We ran MACE-MPA-0 (machine-learned potential) on Hf3Fe2CoPt6 [C2/m, no. 12] and found that its ΔE_f is -0.80 eV atom⁻¹.
When lithium metaborate [I-42d, no. 122] is calculated with AFQMC, the cohesive energy per atom is 5.922 eV atom⁻¹.
We ran TM on CsKGeCl6 [F-43m] and found that its atomic volume is 26.8 Å³/atom.
When ZnPb4Se2Te3 [I-4m2, no. 119] is calculated with LDA, the m_h* (harmonic average over directions) is 0.529 m_0.
We ran r2SCAN on LaPdZnGe2 [I-4m2, no. 119] (-1% biaxial strain parallel to (110)) and found that its atomic volume is 19.1 Å³/atom.
When LiYPdGe [F-43m, no. 216] is calculated with PET-OMat-S (machine-learned potential), the ΔE_f is -0.74 eV atom⁻¹.
When Ta3VRh4 [I4/mmm, no. 139] is calculated with LDA (remark: doubtful: it includes the strain energy of another functional's geometry), the E_mix (ref. VRh and TaRh, both P4/mmm) is 12.57 meV atom⁻¹.
We ran optB88-vdW on CaZn4Se5 [I-4m2, no. 119] and found that its effective mass of electrons is 0.12 m_0.